formula, case, method, remark, result
"dissociative (e,2e) reaction of gas-phase TiCl4(PH3) leading to neutral TiCl3(PH3) and the Cl⁺ ion", -, B2GP-PLYP-D3(BJ)//ωB97X-D3(BJ), not checked against measurements, thermodynamic threshold (T = 0 K) 16.37 eV
Si, "Pt_Si–Al_Si center, charge 0, spin 1/2, about C1 symmetry, nucleus: Si with 4 Si at 2.34 to 2.35 Å, 6.12 Å from the atom with the most spin, mean of 2 alike", DD-PBE0 on HSE06 geometries, -, integrated spin magnetization in the atom's Voronoi volume 0.036 electrons
reaction CH2C* → CH2* + C* on Si-terminated ZrSi2(021) (axes c < a < b), -, RPBE//rev-vdW-DF2, -, "forward barrier Ea,fwd, referenced to the adsorbed reactant 1.42 eV"
the gas-phase ion-pair formation e⁻ + B(SiMe3)Cl2 → BCl2⁻ + SiMe3⁺ + e⁻, -, CCSD(T)//ωB97X-D3(BJ), not checked against measurements, thermodynamic threshold (T = 0 K) 8.69 eV